With HSE06-D3(BJ)//r2SCAN+rVV10 with a ωB97M-V cluster correction, we obtain for the reaction O-WF4(OH)* + H2O → O-WF3(OH)2* + HF (co-reactant's ligand exchange; following O-H* + WF6 → O-WF5* + HF and then O-WF5* + H2O → O-WF4(OH)* + HF; the grafted W is bonded to one O of the surface) on α-cristobalite SiO2(101) surface with 4.9 single silanol groups/nm² (lateral cell size 1.63 nm²) (remark: not checked against measurements) a ΔE_ads of the pre-reaction complex (negative when bound) of -0.82 eV, a reaction energy with reactants and products at infinite separation of 0.29 eV, a pre-desorption reaction energy E_rxn (vs. separated reactants) of -0.16 eV and a desorption energy of the gaseous byproduct of 0.45 eV.